Computed values

PBEsol on HSE06 geometries predicts that substitutional tungsten on the gallium site (W_Ga) in monoclinic Ga2O3 (charge +1, spin 1, on the Ga site with 6 O at a mean 2.00 Å, about C1 symmetry, nucleus: Ga with 4 O at 1.83 to 1.85 Å, 3.38 Å from the atom with the most spin) has a ⁶⁹Ga quadrupole coupling constant of 15.4 MHz and a net spin within the atom's Voronoi cell of 0.009 electrons. HSE06 hybrid DFT gives the nitrogen–iron complex (N_i–Fe_Ga) in GaN (charge -1, spin 3/2, about Cs symmetry, nucleus: Ga with 4 N at 1.89 to 1.96 Å, 3.19 Å from the atom with the most spin, mean of 2 alike) a ⁶⁹Ga quadrupole coupling constant of -14.6 MHz, an asymmetry parameter η of 0.10, a net spin within the atom's Voronoi cell of 0.005 electrons, a site-projected net spin of s character (PAW sphere) of 0.001 electrons, an atomic p spin population ρ_p (PAW sphere) of 0.001 electrons and a d contribution to the site's PAW-sphere spin magnetisation of 0.002 electrons.